r2SCAN + Landauer transport predicts that O at the Σ7 (111) twist grain boundary in fcc Cu (interstitial, 2.58 solute atoms per nm²) (remark: this method missed its lab check on pure metals' clean boundaries; the solute changed the boundary's structure; may not be converged) has an increase in resistance-area product over the clean boundary of 0.315 fΩ m², a specific resistance of 0.419 fΩ m², a 1 − T̄ (T̄ = mean electron transmission probability) of 31.8 % and a conductance per area from the Landauer formula of 0.7602 ×10¹⁵ S/m².
r2SCAN+rVV10 predicts that the band of the antisymmetric deformation of CH3 bonded to Si (mixed with the antisymmetric deformation of CH3 bonded to Ru and Si; 2 modes per cell) at the reacting site before the step Cl* + SiMe3* → SiMe3Cl (earlier: SiMe3Cl dissociates at its bond to Cl) on pristine Ru(0001) (1.0 nm² cell) (remark: such values missed their lab check in r2SCAN+rVV10) has a harmonic band position averaged over modes with intensities as weights of 1435 1/cm and a harmonic frequency with H replaced by D of 1039 1/cm.
HSE06 on r2SCAN geometries gives an In atom (with a share of the trapped electrons; neighbours O at 2.09, 2.27, 2.28 and 2.39 Å; nearest metal Zn at 2.77 Å; 1.59 Å from the defect) at an O vacancy (charge 0; the missing O was bonded to 1 In, 1 Ga and 2 Zn; nearest metals In at 1.6 Å, Zn at 1.8 Å, Ga at 2.3 Å, Zn at 2.8 Å and Ga at 3.4 Å) in a-InGaZnO₄ obtained at a quenching rate of 270 K ps⁻¹ (remark: such values missed their lab check, which had only other elements; a learned potential made the glass) a ¹¹⁵In NQCC (C_Q) of -262 MHz and a quadrupolar asymmetry parameter ηQ of 0.74.
ωB97M-V//ωB97X-D3(BJ) gives gaseous W(iPr)Cl5 (name: pentachloro(isopropyl)tungsten) (remark: not checked against measurements; far from the other functionals) an adiabatic electron affinity of 3.90 eV and a VDE of the anion of 4.16 eV.
PBE0-D3(BJ)//ωB97X-D3(BJ) predicts that Br-atom loss on electron ionization of gaseous TeHBr (products: TeH⁺ + Br + 2 e⁻) (remark: not checked against measurements) has a thermochemical onset at 0 K of 11.15 eV.
HSE06//r2SCAN+rVV10 gives the removal of one surface atom as SiH2(g) on initially unpassivated, dimerized silicon (100) in the buckled p(2×2) structure, after adsorbing 6.8 hydrogen atoms per nm² (1.18 nm² cell) (remark: not checked against measurements; an upper bound) a lowest removal energy found among the sites, with any ligands supplied by the surface of 6.62 eV.
r²SCAN gives an In atom (neighbours O at 2.05, 2.22, 2.33, 2.44 and 2.63 Å; H at 1.70 Å; nearest metal Zn at 3.05 Å; 1.7 Å from the defect) at interstitial H (charge -1; as H on metal; nearest metals In at 1.7 Å, Ga at 1.9 Å, Zn at 2.9 Å, Ga at 3.0 Å and Ga at 3.2 Å) in a-In–Ga–Zn–O with cation ratio In:Ga:Zn = 3:1:2 (remark: not checked against measurements; a learned potential made the glass; usually not the lowest form at this charge; without the cell's charged background, about 0.2 eV higher per unit of positive charge; with the core hole its sign may differ) an initial-state In 1s core-level binding energy shift relative to the In average in the defect-free film of 0.45 eV and an In 1s binding energy shift in the initial-state approximation, relative to the same atom without the defect of -0.33 eV.
r2SCAN-D4/SMD//B3LYP-D4 gives the aqueous reaction H2O2 + GeH2(OH)(GeH3) → H2O + GeH2(OOH)(GeH3) (undissociated molecules at 1 mol/L in pure water, no explicit solvent) (remark: checked against only a few measurements) a free-energy change ΔG from reactants to products at 25 °C of 4.1 kJ mol⁻¹.
harmonic transition-state theory on r2SCAN+rVV10//rev-vdW-DF2 gives splitting of chemisorbed SiIN(CH₃)₂ into adsorbed SiN(CH₃)₂ and an iodine adatom on Si-terminated NbSi₂(101̄2) (remark: the same calculation in rev-vdW-DF2 missed its lab check on barriers) a log10 k_fwd (s⁻¹) at 200 °C of 7.5, a log10 k_fwd (s⁻¹) at 300 °C of 8.5, a log10 k_fwd (s⁻¹) at 400 °C of 9.2 and a log10(k_rev/s⁻¹) at 300 °C, per site at unit coverages of 2.2.
ωB97M-V without VV10//ωB97X-D3(BJ) predicts that gaseous WF4Cl (name: chlorotetrafluorotungsten) has an electric dipole moment of 0.08 D.
PBE0-D3(BJ)//ωB97X-D3(BJ) gives the dissociation of PHCl₂ into PHCl and Cl in the gas phase (remark: not checked against measurements) a BDE(0 K) of 3.31 eV.
r2SCAN molecular dynamics gives the recoil ejection of SiCl from the surface of (2×1)-reconstructed Si₀.₅Ge₀.₅(100) surface with every dimer atom capped by a single Cl (kick along the outward normal to the group SiCl as a whole, which has 3 Si-Ge bonds to the surface and whose Si lies 2.03 Å below the highest atom, 1.22 nm² cell at 0 K, one trajectory after a recoil of 7.69 eV) a magnetic moment summed over the atomic spheres of the SiCl at 125.2 fs of 0.20 μ_B, a magnetic moment summed over the atomic spheres of the SiCl at 150.55 fs of 0.19 μ_B and a magnetic moment summed over the atomic spheres of the SiCl at 179.85 fs of 0.25 μ_B.
rev-vdW-DF2 gives TiCpCl3 dechlorination (TiCpCl3* + Al(CH₃)₂* → TiCpCl2* + Al(CH₃)₂Cl*) on the Al termination of γ-TiAl(110) (remark: this method missed its lab check; only an estimate, as no saddle converged; the top lies below the separated reactants or products) an energy barrier measured from the isolated adsorbed reactants of -0.03 eV.
B3LYP-D4/C-PCM predicts that the second transition state in the aqueous cleavage of the Si-N bond of SiF3-NHSiH3 (a cluster model of silicon nitride) by water (helped by H3PO4) (3 further explicit waters, etchant at 1 mol/L, associative path; at this point: 2 H transfers) has a length of the Si–N bond to the leaving group of 1.781 angstrom and an imaginary frequency magnitude of 891 1/cm.
harmonic transition-state theory on r2SCAN+rVV10//rev-vdW-DF2 predicts that the reaction Ni(tmeda)Cl* → Ni(tmeda)* + Cl* on Ni-terminated δ-Ni2Si(100) (axes b < a < c) (tmeda: tetramethylethylenediamine) (remark: the same calculation in rev-vdW-DF2 missed its lab check on barriers) has a log10 k_fwd (s⁻¹) at 200 °C of 12.1, a log10 k_fwd (s⁻¹) at 300 °C of 12.1, a log10 k_fwd (s⁻¹) at 400 °C of 12.2 and a log10(k_rev/s⁻¹) at 300 °C, per site at unit coverages of 9.2.
RPBE//rev-vdW-DF2 predicts that the reaction Ir(CH2CHCHCH2)(Cp)* → Ir(CH2CHCHCH2)* + (Cp)* on Ir(111) (remark: the saddle is mainly another motion than the bond's breaking) has an energy of the activated complex relative to the reactant in the gas phase of 1.54 eV.
r2SCAN-D4//PBE0-D3(BJ) predicts that the gas-phase reaction Rh(MeCp)(chd) → Rh(cyclo[CH2CHCHCHCHCH])(MeCp) + H (chd: 1,3-cyclohexadiene) (remark: not checked against measurements) has a 298 K enthalpy of reaction of 330.2 kJ mol⁻¹.
r2SCAN (VASP) gives Be on Al's site at the coherent twin boundary on (111) in Al (Fm-3m) (relative to its site in the bulk) (remark: not checked against measurements) a site energy ΔE in a hexagonal (ABA) stacking environment, 0.0 Å from the central plane of the planar defect of 0.028 eV, a relative energy of the site with local cubic stacking at a distance of 2.3 Å from the middle of the fault of 0.018 eV, a relative energy of the site with local cubic stacking at a distance of 4.6 Å from the middle of the fault of -0.010 eV and a relative energy of the site with local cubic stacking at a distance of 6.9 Å from the middle of the fault of -0.003 eV.
HSE06 on r2SCAN+rVV10 geometries predicts that zinc blende AlN with Sc on 29.2% of the cation sites (stress-free, one quasi-random Al34Sc14N48 cell) (remark: not checked against measurements) has a valence-band maximum relative to that of the wurtzite phase, aligned at the anions of -0.15 eV and a CBM relative to wurtzite CBM (aligned at the anions) of -0.70 eV.
r²SCAN predicts that a single Al interstitial in H-free a-SiOC containing 9% C (charge +2, Fermi level at mid-gap, mean over cells' lowest sites) (remark: not checked against measurements; the glass is a bond-switching model; the glass settled further in some cells) has a formation energy with μ_Al = E(bulk Al) of 2.07 eV and a solution energy relative to a free aluminum atom of -1.51 eV.
optB88-vdW//r2SCAN+rVV10 predicts that the reaction benzaldehyde → C7H5O* + H* (by C-H scission, on the surface's metal atoms) on bare TiN(100) (1.16 nm² cell) (remark: not checked against measurements; the product is barely a minimum) has a ΔEr for forming the adsorbed products from the non-interacting reactants of -0.23 eV.
binary-encounter-Bethe (BEB) theory on Hartree-Fock orbitals with an ωB97M-V threshold gives gaseous TiCpMe (name: (cyclopentadienyl)(methyl)titanium) (remark: not checked against measurements; Hartree-Fock's electronic state may differ from DFT's) a maximum total electron ionization cross section σ_max of 18.0 Å² and an electron ionization (EI) cross-section peak energy of 72 eV.
HSE06 (relaxed in HSE06) gives interstitial O in amorphous In-Ga oxide (In:Ga = 1:2) (at a site where it rests at charge 0 as a peroxide ion, with O bonded to Ga at 1.95 Å, In at 2.36 Å, and O bonded to Ga at 1.91 Å, In at 2.17 Å, Fermi level at the conduction band minimum, against ½O2) (remark: a learned potential made the glass; not checked against measurements, and a related check on crystals missed; one site in one model; includes a lasting rearrangement of the glass) a defect formation energy, q = -1 of 0.08 eV and a defect formation energy, q = -2 of -1.43 eV.
r2SCAN+rVV10 gives one triplet O2 molecule in amorphous organosilicate dielectric (SiCOH) averaging 0.67 methyl groups per silicon atom (simulated as Si₂₇C₁₈O₄₅H₅₄) (at one cell's bottleneck, centred 1.84 Å from the nearest atom of the undisturbed glass, closest contact O to H 2.23 Å, at the transition state) (remark: the glass is a bond-switching model; the search can miss sites where the gas takes an electron or reacts) an atoms-in-molecules (AIM) net molecular charge of -0.03 e, a spin moment on the molecule normalized to the free-molecule value of 0.99, a bond length of the molecule of 1.224 angstrom, a displacement of the most displaced atom of the amorphous host of 0.53 angstrom and a strain energy of the glass network of 0.22 eV.
rev-vdW-DF2 gives near-surface H out-diffusion in Pt(111) (the most weakly bound atom of an adsorbed layer of 14.8 H atoms/nm² (7 per cell), with the others left on the surface, from its most stable site up to 2.15 Å deep to that on the surface) (remark: not checked against measurements) a ZPE-uncorrected overall barrier of 0.25 eV, a zero-point vibrational energy (ZPVE) correction to the barrier height of 0.02 eV and a pre-exponential factor at 300 °C of 7.6e+12 s⁻¹.
ωB97X-D3(BJ) predicts that gaseous SeHCl (name: chlorohydridoselenium) has a harm. freq. (mode 1/3, ascending) of 446 1/cm, a harm. freq. (mode 2/3, ascending) of 823 1/cm and a harm. freq. (mode 3/3, ascending) of 2478 1/cm.
r2SCAN-D4//ωB97X-D3(BJ) gives the gas-phase dissociative electron attachment e⁻ + SnBr2I → SnBr2⁻ + I (remark: not checked against measurements) a thermochemical onset at 0 K of -0.74 eV.
ωB97M-V//ωB97X-D3(BJ) gives the gas-phase dissociative electron attachment e⁻ + AlH2(hmds) → AlH(hmds)⁻ + H (hmds: bis(trimethylsilyl)amido) (remark: not checked against measurements) a thermochemical onset at 0 K of 2.26 eV.
r²SCAN gives Ni_ad on Al-terminated NiAl(111) (CsCl prototype) (ideal cut, lowest-energy termination) (remark: not checked against measurements; this ideal face wouldn't be stable in equilibrium) a ΔEf^eff vs. stoichiometric bulk at 300 °C of -0.14 eV.
ωB97X-D3(BJ) predicts that gaseous HfH2⁻ (doublet, anion of: hafnium dihydride) has a distance from the hafnium centre to a ligand hydrogen atom of 1.946 angstrom and a H–Hf–H interatomic angle of 138 deg.
LDA on r2SCAN+rVV10 geometries predicts that a hexagonal wurtzite AlN(0001) slab between the Ti-terminated (111) surfaces of two TiC electrodes shorted together (8 cation planes thick, rock-salt TiC strained to fit the film, abrupt single-domain model) (remark: not checked against measurements) has an electric field across the film thickness (negative when opposing the polarisation) of 4.0 MV/cm.
r2SCAN+rVV10 gives a wurtzite Ga₀.₆₇Sc₀.₃₃N(0001) capacitor with N-terminated WN(0001) electrodes under short-circuit boundary conditions (8 cation planes thick, ordered alloy with zigzag chains of the rarer cation, NiAs-type WN strained to fit the film, abrupt single-domain model, at the interface that the polarization points away from) (remark: not checked against measurements; an electrode reconstructed) an area-normalised count of contacts from film scandium to electrode tungsten of 10.6 per nm², a minimum Sc(film)–W(electrode) interatomic distance d_min of 3.61 angstrom and a mean interfacial bond length between film Sc and electrode W of 3.72 angstrom.